Computed values

When TaMo4Si3 (space group I4/mcm) is calculated with RPBE, the ΔE_CO* (RPBE) is -2.089 eV.

When a (221)-oriented surface of Fe5Ni3 (space group Cmmm) is calculated with RPBE, the ΔE_CO* (RPBE) is -1.56 eV, the ΔE_COOH* (RPBE) is -0.82 eV and the CO adsorption energy minus COOH adsorption energy using the RPBE functional is -0.74 eV.

When the (10-1) surface of Zr2TaC2 (space group C2/c) is calculated with RPBE, the ΔE_CO* (RPBE) is -3.27 eV.

We ran RPBE on a (10-10)-oriented surface of TlInS (space group P31m) (remark: relaxed again to a c axis 8% longer than its try's) and found that its ΔE_CO* (RPBE) is -0.03 eV.